Computed values

| Formula | Space group | Functional | Result |
|---|---|---|---|
| TaNiCo2Cu2 | Imm2, #44 | EAM (force field) | Γ-point frequency of the computational cell's topmost phonon branch 444.8 1/cm; mixing energy relative to TaNiCu4 and TaNiCo4 in the F-43m structure 9.820 meV per atom |
| In4SiGeS2Te4 | Amm2, #38 | PET-OMAD-S (machine-learned potential) | Γ-point frequency of the computational cell's topmost phonon branch 245.2 1/cm |
| Be4Te3Se | Amm2 | r2SCAN meta-GGA | Γ-point frequency of the computational cell's topmost phonon branch 521.3 1/cm; mixing energy relative to BeSe and BeTe in the P42/mnm structure 27.42 meV per atom |
| LiAgNb2O6 | R3, #146 | MACE-MPA-0+D3(BJ) (machine-learned potential) | Γ-point frequency of the computational cell's topmost phonon branch 850.8 1/cm |